| crystal | symmetry | theory | result |
|---|---|---|---|
| Ag1 Hf1 Zr2 | P4/mmm | GGA-PBEsol | energy of formation -0.1 eV per atom |
| Mg4 O9 Ta2 | P6₃/m | r2SCAN+D3(BJ)-ATM | energy of formation -3.0 eV per atom |
| Ag1 O3 Ta1 | C2/m | TASK | computed band gap 2.8 eV |
| Ir2 V1 W1 | Cmmm | LDA | energy of formation -0.4 eV per atom |
| B7P2N3Sb2 | R3m | PET-MAD-S 1.6 (machine-learned potential) | lowest optical phonon at the zone centre (negative if imaginary) 55.94 cm⁻¹ |
| W3N2 | R-3c | rSCAN | energy of formation -0.1 eV per atom |
| Cd3 Mg2 Se5 | I4̄m2 | LDA | volume 26 Å³ per atom |
| Ag1 F6 Sn1 Tl1 | P312 | LDA | computed band gap 2.5 eV |